Computed values

## Lu<sub>3</sub>Mo in contact with amorphous alumina
DFT-r2SCAN results
remark: a learned potential made the glass
separated-electrode WF: 2.968 eV
unrelaxed W<sub>sep</sub>: 3.460 J/m^2

## orthorhombic YGe<sub>3</sub>(021) contact on rhombohedral CaSnF<sub>6</sub>(01-12)
r2SCAN+rVV10 with HSE06 band edges results
remark: this method failed a lab check: a barrier's change between two metals on one substrate
Schottky barrier height for electrons: 1.07 eV
Schottky barrier height for holes: 6.90 eV

## zinc selenide/Cd<sub>x</sub>Mg<sub>1−x</sub>S (x = 0.8125) heterojunction, pseudomorphic on GaAs(001)
HSE06 + SOC results
conduction band offset ΔE<sub>c</sub> (positive if lower in ZnSe): -0.606 eV
valence band offset ΔE<sub>v</sub> (positive if lower in Cd<sub>0.8125</sub>Mg<sub>0.1875</sub>S): 0.732 eV
calculated bandgap of ZnSe: 2.318 eV
calculated bandgap of Cd<sub>0.8125</sub>Mg<sub>0.1875</sub>S: 2.445 eV

## cubic niobium(110) with a tetragonal lanthanum oxyfluoride (100) overlayer
r2SCAN+rVV10 results
remark: an idealized interface; this method failed its lab check
reciprocal of the relaxed-ion interface capacitance per unit area: -0.7 m²/F
additional equivalent oxide thickness (EOT) including ionic relaxation: -0.2 Å

## orthorhombic strontium metatantalate (001)/orthorhombic antimony trisulfide (100) stack
r2SCAN+rVV10 with HSE06 band edges results
valence band offset ΔE<sub>v</sub> (positive if lower in Sb<sub>2</sub>S<sub>3</sub>): -2.05 eV
conduction band offset ΔE<sub>c</sub> (positive if lower in Sb<sub>2</sub>S<sub>3</sub>): 0.97 eV

## Pd<sub>5</sub>B<sub>2</sub> on top of InAlP<sub>2</sub>(001)
r2SCAN with HSE06 band edges results
remark: this method failed its lab check
Schottky barrier height for electrons: 1.16 eV
Schottky barrier height for holes: 1.07 eV

## titanium(0001)/hafnium disulfide monolayer junction
r2SCAN+rVV10 results
remark: the sheet didn't stay whole
unrelaxed work of adhesion: 3.522 J/m^2
interfacial spacing: 1.814 Å
contact work function: 4.705 eV
sheet-induced vacuum level shift: 0.234 eV

## indium arsenide/Al<sub>x</sub>Ga<sub>1−x</sub>Sb (x = 0.3125) heterojunction, pseudomorphic on GaSb(001)
HSE06 + SOC results
conduction band offset ΔE<sub>c</sub> (positive if lower in InAs): 1.189 eV
valence band offset ΔE<sub>v</sub> (positive if lower in Al<sub>0.3125</sub>Ga<sub>0.6875</sub>Sb): -0.468 eV
calculated bandgap of InAs: 0.263 eV
calculated bandgap of Al<sub>0.3125</sub>Ga<sub>0.6875</sub>Sb: 0.984 eV

## tetragonal zinc antimonate (100) with a cubic indium antimonide (100) overlayer
r2SCAN+rVV10 results
interfacial work of separation: 1.20 J/m^2
closest atomic contact across the interface: 1.94 Å
interface dipole: -2.25 eV

## Mo3Mn on amorphous ZrO2
r2SCAN with HSE06 band edges results
remark: a learned potential made the glass; doubtful
Schottky barrier height for holes: 3.875 eV

## hafnium digermanide on top of InAlAs<sub>2</sub>(001)
r2SCAN with HSE06 band edges results
remark: this method failed a lab check: a barrier's change between two contacts on one III–V crystal; this method failed a lab check: a barrier's change between two nitrides or other such compounds on Si or Ge
Schottky barrier height for electrons: 0.66 eV
Schottky barrier height for holes: 0.70 eV

## cubic Ca<sub>3</sub>PN(110) with a cubic Co<sub>2</sub>MnSi(110) overlayer
r2SCAN+rVV10 results
closest atomic contact across the interface: 1.69 Å
interface dipole: 2.68 eV

## Fm-3m VH2(110) on P63/m AcBr3(10-11)
r2SCAN+rVV10 results
remark: this method failed a lab check: work of separation
interfacial work of separation: 0.69 J/m^2

## crystalline Hf<sub>3</sub>YN<sub>4</sub> in contact with amorphous alumina
DFT-r2SCAN results
remark: a learned potential made the glass
separated-electrode WF: 3.582 eV
unrelaxed W<sub>sep</sub>: 1.967 J/m^2

## tantalum digermanide on top of In<sub>2</sub>AsP(001)
DFT-r2SCAN results
interface energy: 1.05 J/m^2

## crystalline TiAlN<sub>2</sub> in contact with amorphous alumina, with 7 O/nm² at the interface
DFT-r2SCAN results
remark: a learned potential made the glass; this method failed its lab check
effective work function (EWF): 6.490 eV

## cobalt aluminide on top of silicon(111)
r2SCAN with HSE06 band edges results
remark: this method failed its lab check
Schottky barrier height for electrons: 0.40 eV
Schottky barrier height for holes: 0.71 eV

## TiIr on top of gallium nitride (0001)
r2SCAN with HSE06 band edges results
remark: this method failed its lab check
Schottky barrier height for electrons: 0.82 eV
Schottky barrier height for holes: 2.33 eV

## tetragonal zinc tin antimonide (110)/cubic indium arsenide (110) stack
r2SCAN+rVV10 results
remark: not checked against measurements
valence band offset ΔE<sub>v</sub> (positive if lower in InAs): 0.63 eV
conduction band offset ΔE<sub>c</sub> (positive if lower in InAs): 0.66 eV

## Sb_Si substitutional defect at the Si(001)/C49-TiSi<sub>2</sub>(010) interface, 0.84×10¹⁴ cm⁻²
DFT-r2SCAN results
remark: an idealized interface; this method failed its lab check
n-SBH shift relative to the undoped interface: 0.03 eV

## La(001) on Ta-ended Ta2B(001) (CuAl2 structure)
r2SCAN+rVV10 results
interfacial work of separation: 2.47 J/m^2
W<sub>ad</sub> (capped at 2γ_metal): 1.68 J/m^2
θ<sub>c</sub>: 0 degrees
interfacial separation: 2.65 Å

## monoclinic lutetium pyrosilicate (110) with a hexagonal yttrium disilicide (10-10) overlayer
r2SCAN+rVV10 results
remark: this method failed a lab check: work of separation
interfacial work of separation: 0.71 J/m^2

## rhombohedral Bi<sub>2</sub>Te<sub>2</sub>S(0001) with a tetragonal zirconia(101) overlayer
r2SCAN+rVV10 results
interfacial work of separation: 0.35 J/m^2
closest atomic contact across the interface: 3.02 Å
interface dipole: 0.22 eV

## trigonal Ge<sub>2</sub>As<sub>2</sub>Te<sub>5</sub>(0001) with a tetragonal yttrium phosphate (100) overlayer
r2SCAN+rVV10 results
interfacial work of separation: 0.34 J/m^2
closest atomic contact across the interface: 3.06 Å
interface dipole: 0.08 eV

## P63/mmc Ti(10-11) on Aem2 Bi2TeO5(100)
r2SCAN+rVV10 with HSE06 band edges results
remark: this method failed a lab check: a barrier's change between two metals on one substrate
Schottky barrier height for electrons: 0.05 eV
Schottky barrier height for holes: 3.04 eV

## PdCu on top of AlGaN<sub>2</sub>(0001)
DFT-r2SCAN results
interface energy: 1.46 J/m^2

## AlAs<sub>1−x</sub>Sb<sub>x</sub> (x = 0.6875)/In<sub>x</sub>Ga<sub>1−x</sub>As (x = 0.5625) heterojunction, pseudomorphic on InP(001)
HSE06 + SOC results
conduction band offset ΔE<sub>c</sub> (positive if lower in AlAs<sub>0.3125</sub>Sb<sub>0.6875</sub>): -0.899 eV
valence band offset ΔE<sub>v</sub> (positive if lower in In<sub>0.5625</sub>Ga<sub>0.4375</sub>As): 0.176 eV
calculated bandgap of AlAs<sub>0.3125</sub>Sb<sub>0.6875</sub>: 1.324 eV
calculated bandgap of In<sub>0.5625</sub>Ga<sub>0.4375</sub>As: 0.601 eV

## C54-TiSi<sub>2</sub>(111)/Si(001) interface with Ga substituted for Si, 1.12×10¹⁴ cm⁻²
DFT-r2SCAN results
remark: an idealized interface; this method failed its lab check
barrier height for electrons (Φ<sub>B</sub>,n): 0.35 eV
hole Schottky barrier height: 0.43 eV

## zirconium on top of gallium arsenide (100)
DFT-r2SCAN results
interface energy: -1.93 J/m^2

## CoAl(110) on NbN(001) (rock salt structure)
r2SCAN+rVV10 results
interfacial work of separation: 2.55 J/m^2
W<sub>ad</sub> (capped at 2γ_metal): 2.55 J/m^2
θ<sub>c</sub>: 93 degrees
interfacial separation: 2.11 Å

## monoclinic copper germanium selenide (010) with a cubic LaRh<sub>2</sub>(110) overlayer
r2SCAN+rVV10 results
remark: this method failed a lab check: work of separation
interfacial work of separation: 2.50 J/m^2

## Rh<sub>2</sub>Si on top of cadmium telluride (110)
DFT-r2SCAN results
interface energy: 1.10 J/m^2